Calculated properties

Ni4GaGe3 (Cm) by DFT (r2SCAN) => D_calc 8.21 g/cm^3, energy above the lowest-energy combination of other phases 26 meV per atom, cohesive energy per atom 4.41 eV per atom, density of states at the Fermi energy 0.44 per eV per atom
orthorhombic La₃Pd₅Si(121) surface (Imma) by DFT (r2SCAN) => surface energy per unit area 1.10 J m-2
monoclinic KLuMnWO₆(001) surface (P2₁) by r2SCAN+U => surface energy per unit area 0.55 J m-2
SnSb2O6 (Pnma), no spin by DFT (r2SCAN) => E_f -1.44 eV per atom
pyrite-type platinum diphosphide (Pa-3) by HSE06 with spin-orbit coupling where it matters, at 300 K => HSE06 density-of-states hole mass m_dh 1.31 m₀
monoclinic C₂HCl₅ (P2₁/c) by r2SCAN+rVV10 => lattice energy 70.3 kJ mol⁻¹, lattice energy without dispersion correction 24.4 kJ mol⁻¹
orthorhombic CdSiN₂(210) surface (Pna2₁) by DFT (r2SCAN) => surface energy per unit area 1.82 J m-2
rhombohedral Bi₃ScO₆ (R-3) by hybrid DFT (HSE06) => theoretical energy band gap 3.14 eV
monoclinic Ga₂GeI₈ (C2/m) by an optimally tuned hybrid (PBE-based, with a spin-orbit correction) => theoretical difference between the minimum direct gap and the fundamental gap with the optimally tuned hybrid functional 0.20 eV
tetragonal HgBeTe₂ (I-42d), pair: Be Hg by a learned potential => ML-potential energy change for the most favourable interchange of two atoms (ML-relaxed cells, not DFT-relaxed) 0.46 eV, machine-learned potential energy difference, lowest competing ordering minus the given structure, in cells relaxed by that potential and not by DFT (smallest cells, or any size if clearly below that structure) 22 meV per atom
orthorhombic NdPd₂Si(201) surface (Pnma) by DFT (r2SCAN) => surface energy per unit area 1.27 J m-2
orthorhombic SrTm₂S₄ (Pnma) by DFT (r2SCAN) => bulk modulus B_0 69 GPa
perovskite YRuO₃ by DFT (r2SCAN) => magnetic moment 0.00 Bohr magnetons per atom
orthorhombic ZrSnO₄ (Cmmm), neutral oxygen vacancy (V_O) by hybrid DFT (HSE06) => change in net spin moment caused by a single vacancy 0.00 μ_B
monoclinic RbNaTiO₃ (C2/c) by hybrid DFT (HSE06) => average volume per atom 15.0 Å³ per atom
stannite copper magnesium tin sulfide by DFT (r2SCAN) => r2SCAN high-frequency relative permittivity 7.72
monoclinic Tb₂Os₂Ge₂B (C2/m) by DFT (PBEsol) => bulk modulus B_0 132 GPa
BeCdGe2As4 (I-4), (100) surface by DFT (r2SCAN) => surface energy per unit area 0.61 J m-2
tetragonal CdBeSe₂ (I-42d) by G0W0 with spin-orbit coupling => theoretical energy band gap 3.14 eV
orthorhombic FeAl₆ (Cmcm), interstitial carbon atom (Cᵢ) by DFT (r2SCAN) => binding energy E_b of one inserted C atom -1.52 eV, effective volume of one added carbon atom 7.6 Å3, M_tot(host cell + one C atom) − M_tot(host cell) 0.00 μ_B
monoclinic Ca₂LaTaO₆ (P2₁) by hybrid DFT (HSE06) => theoretical energy band gap 5.93 eV
SrIrTeO6 (P312) by DFT (r2SCAN) (remark: the magnetic order is undecided) => magnetic moment 0.00 Bohr magnetons per atom
monoclinic TiTa₂Se₄ (C2/m) by r2SCAN+rVV10 => D_calc 8.75 g/cm^3, energy above the lowest-energy combination of other phases 29 meV per atom, cohesive energy per atom 5.67 eV per atom, density of states at the Fermi energy 0.46 per eV per atom
triclinic Cu₁₅Hg₈ReSi₈Te₂₄S₈(110) surface (P1) by r2SCAN+rVV10 => surface energy per unit area 0.48 J m-2